Simulation summary

r2SCAN predicts that a Zn atom (neighbours O at 1.89, 1.92, 2.00 and 2.01 Å; nearest metal Ga at 2.73 Å; 2.33 Å from the defect) at interstitial H (charge 0; as H on metal; nearest metals Zn at 1.7 Å, Zn at 2.3 Å, Zn at 2.9 Å, Ga at 3.1 Å and In at 3.4 Å) in low-density non-crystalline InGaZnO4 (mass density 5.24 g/cm³) (remark: a learned potential made the glass; the isotropic part lacks core polarization; this form is never the stable one in HSE06) has an isotropic ⁶⁷Zn hyperfine coupling of -13.5 MHz, a principal ⁶⁷Zn hyperfine value (smallest in size) of -12.6 MHz, a principal ⁶⁷Zn hyperfine value (middle in size) of -13.1 MHz and a principal ⁶⁷Zn hyperfine value (largest in size) of -14.7 MHz.